Calculations on CsCl-type CoGa with GGA-PBE yield a lattice constant a of 2.881 Å, a mass density of 8.931 g/cm3, an avg. NN distance r_NN of 2.495 Å, a shortest center-to-vertex distance in the Ga coordination polyhedron of 2.495 Å and a longest Ga bond length in the first coordination shell of 2.495 Å. Measurements on it find a = 2.88 Å (CsCl type).
With MACE-MPA-0 (machine-learned potential), we obtain for ordered Hf0.5Zr0.5O2 (#7) (ε_[010] = -1%, uniaxial) an atomic volume of 11.5 Å³/atom.
With GGA-PBE, we obtain for Pb6 Se7 Sn1 (#139) a calculated band-gap energy of 0.18 eV.
Calculations on a sheet of PtSe2 with GGA-PBE yield a calculated band-gap energy of 1.38 eV.